Calculated properties

r²SCAN+rVV10 run on Mo_2 cluster on α-cristobalite SiO2(101) (2.4 OSiMe3/nm², 2.4 OH/nm²), lowest heaped or upright form (remark: may include a change of the surface itself; an atom lies within the surface) finished: shortest Mo-Mo bond length in the cluster = 2.00 angstrom, shortest adsorbate–H(surface) distance = 2.44 angstrom, net atomic charge summed over the cluster, Bader method = 0.26 e, cluster-projected net spin moment, Hirshfeld scheme = 0.1 Bohr magnetons, binding energy of the cluster to the surface, relative to the free cluster in the same frozen geometry (positive if bound) = 0.93 eV
r²SCAN+rVV10 run on wurtzite AlN with Mg on 37.5% of the cation sites and Mo on 12.5% of the cation sites, stress-free, one quasi-random Al24Mg18Mo6N48 cell (remark: an electronic state is unsure) finished: Al effective coordination number = 3.8, mean bond length of aluminum atoms = 1.887 angstrom, Mg effective coordination number = 3.8, mean bond length of magnesium atoms = 2.062 angstrom, Mo effective coordination number = 3.8, mean bond length of molybdenum atoms = 1.872 angstrom
ωB97M-V/C-PCM//B3LYP-D4 run on cleavage of the Zr-O bond in Zr(OH)3-OSi(OH)3 (a model cluster for Zr silicate) by aqueous HCl, 3 further explicit waters, etchant at 1 mol/L, its parts already together, a path on which the metal first binds the new group (remark: this method missed its lab check; the vibrations don't confirm a saddle; the metal has fewer neighbors than in many solids, so may react far more easily than its film; the metal may hold too few waters; ωB97M-V's barriers on metals are below measured ones; forms with a further bridge, which can be much lower, were left out) finished: Δ‡G at 25 °C (greatest increase from the reactants or any preceding local minimum) = 83.9 kJ mol⁻¹, log10 of the reaction rate per bond in 1/s from the Eyring equation at 25 °C with the preassociated etchant complex at 1 M = -1.9
transition-state theory on ωB97M-V//PBE0-D3(BJ) run on gas-phase reaction AlEt3 + NH3 → AlEt2(NH2) + C2H6 (remark: not checked against measurements; the barrier from the reactants' complex may be much higher) finished: log10 of the effective first-order rate constant in s⁻¹ for 100 Pa of coreactant at 200 °C = 0.6, log10 of the effective first-order rate constant in s⁻¹ for 100 Pa of coreactant at 300 °C = 1.0, log10 of the effective first-order rate constant in s⁻¹ for 100 Pa of coreactant at 400 °C = 1.3